Calculated properties

binary-encounter-Bethe (BEB) theory on G0W0 levels//ωB97X-D3(BJ) run on gaseous NbCl, name: niobium monochloride (remark: not checked against measurements) finished: total electron-impact ionization cross section at 8 eV = 0.205 Å², total electron-impact ionization cross section at 10 eV = 1.19 Å², total electron-impact ionization cross section at 12 eV = 2.20 Å², total electron-impact ionization cross section at 15 eV = 4.18 Å², total electron-impact ionization cross section at 20 eV = 6.60 Å², total electron-impact ionization cross section at 30 eV = 9.17 Å²
ωB97M-V without VV10//ωB97X-D3(BJ) run on gaseous BPhCl2, name: dichloro(phenyl)borane finished: dipole moment = 2.33 D
HSE run on monoclinic HfO2, (S(O)–S(O)) defect complex, lowest-energy configuration for each charge state (remark: not checked against measurements) finished: formation energy relative to the unstrained crystal at -1.5% hydrostatic volume strain, defect charge 0 = 142 meV, formation energy relative to the unstrained crystal at +1.5% hydrostatic volume strain, defect charge 0 = -168 meV, E_form(ε_biax = -2%) − E_form(ε_biax = 0), (001) plane, q = 0 = 1051 meV, E_form(ε_biax = +2%) − E_form(ε_biax = 0), (001) plane, q = 0 = -977 meV, formation energy relative to the unstrained crystal at -1% strain under [100] uniaxial stress, defect charge 0 = 28 meV, formation energy relative to the unstrained crystal at +1% strain under [100] uniaxial stress, defect charge 0 = -47 meV
LAK on r2SCAN geometries run on amorphous multicomponent oxide with In, Ga and Zn cations in a mole ratio of 3:2:1, In atom (bonded to 5 O; 3.91 Å from the defect) at an O vacancy holding two H (charge 0; as two H on metals; the missing O was bonded to 1 In, 1 Ga and 1 Zn; nearest metals Ga at 1.8 Å, Zn at 1.9 Å, In at 2.2 Å, Ga at 3.2 Å and Ga at 3.5 Å) (remark: such values missed their lab check, which had only other elements; a learned potential made the glass) finished: C_Q (e²qQ/h) of ¹¹⁵In = -152 MHz
r2SCAN + dilute-defect thermodynamics run on ReAl6 in Cmcm, Re-rich by 0.2 at.% (remark: this method missed its lab check on diffusion in compounds; a lower path may exist) finished: total effective diffusion barrier (formation + migration) for Re_i along [100] at 300 °C = 2.31 eV
ωB97M-V//r2SCAN+rVV10 run on BF3 adsorbed on fluorinated rutile SnO2(110), with 4.7 terminal F and 4.7 bridging F per nm², coverage 0.78 per nm², intact (remark: not checked against measurements; depends on the slab's thickness) finished: ΔE_ads (negative means binding) = -0.41 eV
rev-vdW-DF2 run on SiHCl2 adsorbed on Si-terminated MnP-structured RhSi(011) (b < a < c) precovered with 20.2 Rh nm⁻², A = 1.58 nm² finished: minimum adsorbate–surface Cl–Rh distance = 2.37 Å, minimum adsorbate–surface Si–Rh distance = 2.25 Å, minimum adsorbate–surface H–Rh distance = 1.70 Å, d_max(Cl-Si) within the adsorbate = 2.33 Å, Si–H bond distance in the adsorbate = 1.77 Å
HSE06 on r2SCAN+rVV10 geometries run on rock-salt AlN doped with 4.17 at.% Sb (cation basis), unstressed, disorder represented by a single Al46Sb2N48 quasirandom cell (remark: the same calculation in r2SCAN+rVV10 missed its lab check) finished: energy difference from the wurtzite phase, E − E_wurtzite = 391.0 meV per formula unit
transition-state theory on RPBE with PBEsol's prefactor run on a single Co adatom on two layers of pseudomorphic Ti on Ta(110) (remark: not checked against measurements; functionals disagree on its spin; the added element's arrangement is assumed; the prefactor is assumed, and may be tenfold off) finished: adatom-surface atom exchange rate per path at 25 °C = 0.15 s⁻¹, adatom-surface atom exchange rate per path at 100 °C = 66 s⁻¹, adatom-surface atom exchange rate per path at 250 °C = 70000 s⁻¹, adatom-surface atom exchange rate per path at 400 °C = 3.3e+06 s⁻¹
RPBE//rev-vdW-DF2 run on Al(dmap)Cl2 adsorbed on Al-terminated Ni2Al3(10-11), dmap: 1-dimethylamino-2-propoxide (remark: the same calculation in rev-vdW-DF2 missed its lab check) finished: binding energy to the surface (negative if bound) = -0.72 eV, formation energy, reference states Al(s), CH4(g), H2O(g), NH3(g), HCl(g) and H2(g) = 1.38 eV
HSE06 on r2SCAN geometries run on a-In-Zn-O (cation ratio In:Zn = 1:2), O atom (bonded to 1 In and 3 Zn; 3.34 Å from the defect) at an O vacancy (charge 0; the missing O was bonded to 1 In and 3 Zn; nearest metals Zn at 1.5 Å, Zn at 1.7 Å, Zn at 1.8 Å, In at 2.8 Å and In at 2.9 Å) (remark: such values missed their lab check; a learned potential made the glass) finished: C_Q (e²qQ/h) of ¹⁷O = -2.29 MHz
rev-vdW-DF2 run on clean aluminum (111) surface, ordered monolayer of the phosphonic acid C18H39O3P (R-PO(OH)2 → RPO3* + H2, R = octadecyl), surface density 3.63 molecules per nm², 1 in each cell (remark: not checked against measurements) finished: φ (uncoated substrate) = 4.28 eV
HSE run on Ge, Fe(Ge), lowest-energy configuration for each charge state finished: V_rel (q = -2, EF = VBM) = 4.8 Å³, relaxation volume at charge -2, Fermi level at the bottom of the conduction band = -11.4 Å³, (dE_f/dε_∥)_min over orientations, (001) biaxial strain, tension positive, q = -2, EF = E_VBM = -35 meV/%, (dE_f/dε_∥)_max over orientations, (001) biaxial strain, tension positive, q = -2, EF = E_VBM = -16 meV/%, strain sensitivity of the defect formation energy under [110] uniaxial tensile stress, signed minimum over orientations (q = -2, Fermi level at VBM) = -17 meV/%, formation energy change per unit tensile strain under [110] uniaxial stress, highest value over orientations, q = -2, EF at the valence band maximum = -8 meV/%
DFT-LDA run on vacancy-compensated 12.5 cation% La-doped HfO2 in the polar Pca21 structure (3.12% of O sites vacant, dopants grouped on neighbouring cation sites), stress: 0, cell: Hf28La4O62, polarization switching: homogeneous, path: via tetragonal (remark: the same calculation in r2SCAN+rVV10 missed its lab check; the polar phase is strongly distorted; real films switch at far lower fields) finished: forward intrinsic coercive field (maximum-slope estimate from the switching path) = 3.8 MV/cm, Ec (intrinsic, max. path slope, backward) = 3.5 MV/cm
binary-encounter-Bethe (BEB) theory on G0W0 levels//ωB97X-D3(BJ) run on gaseous AlH3(NEtMe2), name: (ethyldimethylamine)trihydridoaluminium (DMEAA) (remark: not checked against measurements) finished: electron energy at which the ionization cross section peaks = 69 eV
BEEF-vdW on rev-vdW-DF2 geometries run on 4H-SiC(0001), with one OH on each top Si atom, ordered monolayer of the aminosilane C8H21NSi (O-H* + R-SiMe2(NMe2) → O-SiMe2R* + HNMe2, R = butyl) (remark: not checked against measurements; on the hexagonally stacked one of this polytype's two terraces; a small difference, which magnifies errors) finished: energy change per molecule added on taking the packing density from 2.04 to 2.44 per nm² (negative if energy is released) = 1.4 eV
PBE0-D3(BJ)//ωB97X-D3(BJ) run on gas-phase formation of Mo(OH)2F4 and HF from Mo(OH)F5 and H2O by protonolysis (remark: the same calculation in ωB97M-V missed its lab check on transition metals' reaction enthalpies) finished: enthalpy of reaction at 298 K = 7.6 kJ/mol
GGA-PBEsol run on amorphous Si2N2O surface terminated with 1.7 NH2, 3.4 OH and 3.4 NH groups per nm², band of the antisymmetric Si-N stretch of NH bonded to two Si (mixed with the Si-N stretch of NH2 bonded to Si; 3 modes per cell), simulation cell of 1.2 nm² (remark: such values missed their lab check in r2SCAN+rVV10; one small patch, and a learned potential made the glass) finished: ω_harm (intensity-weighted mean) = 887 cm^-1
r2SCAN+rVV10 run on unsupported 6-cation-layer Hf0.5Zr0.5O2 (111) slab cleaved from the monoclinic P21/c phase, Hf and Zr in alternate planes, bare, 2 Y on Hf sites and 1 O vacancy per 49 Å² cell, dopants in the second cation layer (remark: this method missed its lab check) finished: yttrium segregation energy with respect to the slab center (negative values favor segregation) = -0.601 eV per Y
r²SCAN run on Zr at the coincidence interface of Mo(110) with β-Si3N4(0001), one solute atom per 1.05 nm², matched at 15:2 surface cells, rotated by 19.5°, Si3N4 strained by 3.6% and 1.5% (remark: this method missed its lab check; an idealized interface, with no sites tried inside the Si3N4; the fracture surfaces are metastable) finished: Rice-Wang ΔW_sep per solute, solute retained on the cleaved Mo surface (< 0 embrittling) = 0.53 eV, change in work of separation per unit area (solute on the Mo fracture surface) = 0.08 J/m^2
r²SCAN run on BN in P63mc, wurtzite phase, under pure shear stress on the (0001) plane in the [1-100] direction finished: shear modulus G at small strain = 350 GPa
GGA-PBEsol run on pristine Ru(0001), band of the symmetric Ru-F stretch of F bonded to three Ru (one mode per cell) at the reacting site before the step WF5* → WF4* + F* (earlier: WF6 dissociates at its bond to F), simulation cell of 1.0 nm² (remark: not checked against measurements) finished: out-of-plane IR intensity per cell = 4.8 km/mol
r2SCAN+rVV10 run on amorphous SiO2 with 4.1 OH per nm², band of the C-C stretch of CH3 bonded to C (mixed with the rock of CH3 bonded to C; the higher in wavenumber of 2 such; 2 modes per cell) at the reacting site after the step O-H* + SiMe3(NEt2) → O-SiMe2(NEt2)* + CH4, 1.5 nm² cell (remark: such values missed their lab check in r2SCAN+rVV10; one small patch, and a learned potential made the glass; the product may have lower forms) finished: harmonic vibrational frequency of the band's lowest mode = 1036 cm^-1, harmonic vibrational frequency of the band's highest mode = 1069 cm^-1
HSE06 on r2SCAN geometries run on α-Ga2O3 (R-3c) with Cl at 2.08% of the O positions and a dopant density of 1.3 × 10²¹ /cm³, regularly spaced neutral dopants, constrained to the pristine r2SCAN cell, no SO coupling (remark: not checked against measurements) finished: zone-folding-corrected Fermi velocity ratio vF(doped)/vF(undoped band) = 1.02, spectral weight of the band crossing EF after unfolding = 98 %, relative Cl weight in the band's Fermi-surface states = 1.0 %, pre-doping band weight on the replaced atom at EF = 1.0 %
HSE run on missing oxygen atom with 2 added hydrogen atoms near the interface of o-HfO2(100) on a-SiO2, located 0.7 Å inside the orthorhombic HfO2 layer from interface 1 (remark: one site in one model; the passivant doesn't stay bonded at the defect; its depth differs with its charge; this method missed its lab check) finished: isotropic hyperfine coupling constant A_iso of the 177Hf nucleus with the most spin density, charge state +3 = 280.5 MHz
optB88-vdW on rev-vdW-DF2 geometries run on bare β-Ga2O3(010), ordered monolayer of the phosphonic acid C18H39O3P (R-PO(OH)2 → RPO3H* + H*, R = octadecyl, H* on a surface anion), surface density 2.91 molecules per nm², 2 in each cell (remark: this kind of calculation missed its lab check; such changes were mostly too negative; protons moved, so the layer isn't quite the equation's product; includes a rearrangement of the surface) finished: work function shift ΔΦ on coating (vacuum-level step, excluding band bending) = -1.07 eV
PBEsol on HSE06 geometries run on AlN, (Zr(Al)–Ga(Al)) defect complex, charge 0, spin 1/2, about Cs symmetry, nucleus: Al with 4 N at 1.87 to 1.92 Å, 3.0 Å from the atom with the most spin (remark: the isotropic part lacks core polarization) finished: isotropic hyperfine parameter a for ²⁷Al = 28.7 MHz, ²⁷Al dipolar hyperfine coupling b (A∥ = a_iso + 2b) = 0.28 MHz
r2SCAN ΔSCF run on amorphous multicomponent oxide with In, Ga and Zn cations in a mole ratio of 2:1:3, O atom (of those within 4 Å) whose 1s level changes most at an O vacancy holding two H (charge 0) (remark: not checked against measurements; a learned potential made the glass) finished: O 1s BE shift vs. the defect-free film's O mean (average of 7 sites) = -0.02 eV, lowest O 1s core-level shift among 7 sites, relative to the mean O 1s binding energy of the defect-free film = -0.42 eV, ΔBE(O 1s) relative to the O mean in the defect-free film (max of 7 sites) = 0.41 eV, 1σ of the O 1s CLS (N = 7 sites) = 0.34 eV
harmonic transition-state theory on rev-vdW-DF2 run on reaction H2* + Cl* → HCl* + H* on Si-terminated Mo3Si(110) precovered with 8.9 Cl per nm², A = 1.35 nm² (remark: this method missed its lab check on clean surfaces' barriers; the layer rearranges into a higher form than its reference, and a lower one may exist; the barrier may be too low, as DFT didn't follow the whole path) finished: log10 of the site-normalized forward rate constant in s⁻¹ at unit coverages, 200 °C = -0.1, log10 of the site-normalized forward rate constant in s⁻¹ at unit coverages, 300 °C = 1.6, log10 of the site-normalized forward rate constant in s⁻¹ at unit coverages, 400 °C = 2.7, log10(k_rev/s⁻¹) at 300 °C, per site at unit coverages = -1.4
harmonic transition-state theory on optB88-vdW//rev-vdW-DF2 run on reaction Sc(MeCp)3* → Sc(cyclo[C(CH2)CHCHCHCH])(MeCp)2* + H* on Al/Sc-terminated Al3Sc(111) precovered with 2.0 (MeCp) per nm², A = 2.03 nm² (remark: the same calculation in rev-vdW-DF2 missed its lab check on clean surfaces' barriers; the surface itself rearranges; may be too fast, as any rise to the separated fragments isn't counted) finished: base-10 logarithm of the forward reaction rate constant in s⁻¹ at 200 °C = 4.5, base-10 logarithm of the forward reaction rate constant in s⁻¹ at 300 °C = 6.0, base-10 logarithm of the forward reaction rate constant in s⁻¹ at 400 °C = 7.1
r2SCAN+rVV10 run on otherwise clean AlSb(110) surface, reaction H* + H* → H2(g) (recombinative desorption) at two bonded surface atoms (Al-H and Sb-H), surface supercell of 1.61 nm² finished: zero-point correction to the activation barrier = -0.05 eV, ZPE correction to the reaction energy, with separated products as the final state = -0.09 eV
rev-vdW-DF2 run on reaction Cu(dmap)2* → Cu(CH3N(CH3)CH2CH(CH2)O)(dmap)* + H* on Al-terminated θ-CuAl2(001) precovered with 16.4 H per nm², 1.83 nm² cell, dmap: 1-dimethylamino-2-propoxide (remark: the barrier may be far too high, as the path may not begin at the reactant's lowest pose; the surface itself rearranges; the layer rearranges into a higher form than its reference, and a lower one may exist; may include a further rebuilding of the surface) finished: TS C···H distance (bond cleavage) = 1.96 Å, TS imaginary mode frequency with a frozen slab (absolute value) = 771 cm^-1, ZPVE correction to the forward barrier height = -0.25 eV